intermetallic AgAuPdSn(110) slab (space group F-43m), 9.2 Å thick layer
functional: r2SCAN+rVV10
vacuum work function: 4.54 eV

EuZnSbF (space group P4/nmm)
functional: SevenNet-0 (machine-learned potential)
cell volume per atom: 21.5 Å3/atom

intermetallic ScVFe2 (space group P4/mmm)
functional: LDA
N(E) within ~0.2 eV of E_F: 0.647 states/eV per atom

silver tetracyanoborate (AgBC4N4) (space group P-43m), Al dopant on a C site, 1 out of 16
functional: PBEsol
net spin magnetization integrated over the cell: 1 μB
maximum atom-resolved spin moment: 0.596 μB

intermetallic CaLa2Ru(100) slab (space group C2/m), 18.8 Å thick layer
functional: r2SCAN+SOC
remark: doubtful: it includes the strain energy of another functional's geometry
surface energy per unit area: 0.44 J/m^2

intermetallic Nb2RuPd5 (space group Pbam), neutral O at an interstitial site, 32-atom host supercell
functional: PBEsol
N(E) within ~0.4 eV of E_F: 0.501 states/eV per atom

tantalum palladium telluride TaPdTe2 (space group P21/c), 2D form, 2-layer slab
functional: HSE06+D3(BJ)
calculated band gap E_g: 0.00 eV

pyrite-type lead dioxide, Zn dopant on a Pb site, 25% Zn-doped
functional: r2SCAN
lattice parameter a: 5.281 Å
average bond length at the dopant site (6 nearest neighbors): 2.112 Å
change in average atomic volume: -4.713 %